isolated Pt adatom on Ru(0001) under 3% biaxial compressive strain; r2SCAN+rVV10; closest Ru separation at the diffusion saddle point (lowest-barrier hop): 2.48 Å; elevation above the unadsorbed surface's outermost atom at the activated state of the easiest hop: 2.07 Å; q_Bader at the saddle point of the easiest hop: -0.37 e; Hirshfeld spin moment (absolute value) of the diffusing adatom at the top of the lowest hopping barrier: 0.00 μB